Calculated properties

[HSE06 at r2SCAN's lattice] Si2N2O [Cmc21], F on O's site next to a vacancy of O, charge +1, C1 but nearly Cs symmetry: average F–Si bond length over 2 bonds to the defect F = 1.789 Å